HSE06 (relaxed in HSE06) + transition-state theory with r2SCAN prefactors gives an O vacancy in amorphous InGaZnO4 (cooled at 270 K/ps) (168-atom sample no. 8) (remark: a learned potential made the glass; not checked against measurements; corrected for the glass's own relaxation) a log10 of the defect's diffusivity in cm²/s (charge +2, at 100 °C) of -19.3, a log10 of the defect's diffusivity in cm²/s (charge +2, at 200 °C) of -15.6, a log10 of the defect's diffusivity in cm²/s (charge +2, at 300 °C) of -13.2 and a log10 of the defect's diffusivity in cm²/s (charge +2, at 400 °C) of -11.5.